Computed values

NbTa2ZrHfC5 in Imm2, under biaxial strain of -3% in the (001) plane by DFT-r2SCAN → mean atomic volume 11 Å³ per atom
vanadium(III) chloride in C2/c, under 2 GPa pressure by DFT (LDA) → net magnetic moment μ 0.5 μB per atom
Ni2CoFe in Imm2, at the lattice parameters of RuCoNi2 by DFT-PBEsol → electronic density of states near the Fermi level (within about 0.2 eV) 1.035 states/eV per atom, average electron speed at the Fermi level 2.788 10⁵ m/s, spin polarisation in the vicinity of the Fermi level -69.02 %, maximum local spin moment 2.629 μB
phenanthrene (C14H10) by HSE06+D3(BJ) → lowest zone-center optical phonon frequency (negative if imaginary) 31.85 cm⁻¹